r²SCAN+D3(BJ) gives triclinic LiC$_{2}$HO$_{2}$ [P$\bar{1}$] (+3% uniaxial strain along [100]) a calculated energy band gap of 3.61 eV.
DFT (PBEsol) gives orthorhombic Al$_{4}$NAs$_{3}$ [Amm2] (+1% biaxial strain in the (010) plane) a calculated energy band gap of 0.00 eV.
DFT-LDA gives tetragonal Mo$_{2}$Ga [I4/mmm] a calculated energy band gap of 0.00 eV.
HSE06 hybrid DFT gives NiPtAg2O4 [P2/m] a calculated energy band gap of 1.88 eV.